At the r²SCAN level, an In atom (bonded to 6 O at 2.10 to 2.48 Å) in amorphous In-Ga-Zn-O (In:Ga:Zn = 1:1:4) (pristine structure from quench run 6) (remark: such values missed their lab check, which had only other elements; a learned potential made the glass) shows a quadrupole coupling constant C_Q of ¹¹⁵In of 358 MHz and a quadrupolar asymmetry parameter η_Q of 0.49.